Simulation summary

[DFT (PBEsol)] Pb3CdTe4 in No. 166: lattice constant a = 4.481 Å, lattice constant c = 43.72 Å, density = 8.154 g/cm³, mean distance to the nearest neighbour = 3.141 Å, shortest distance between two atoms = 3.040 Å
[DFT (PBE)] FePd4 in R-3m, Cr substituting for Fe, 14.3% Cr: lattice constant a = 2.772 Å, lattice constant c = 33.48 Å, mean distance from the doped site to its 12 nearest neighbours = 2.730 Å, change in volume per atom = 0.256 %